First-principles data

## Zr2AlC (zirconium aluminum carbide) in R-3m, (11-20)-oriented surface, 8.2 Å thick layer
r²SCAN results
computed bandgap energy: 0.0 eV

## NbTe4 in C2/c, Fe substituting for Nb, 1 in 6
r²SCAN results
remark: doubtful: it includes the strain energy of another functional's geometry
substitutional energy: 2.5 eV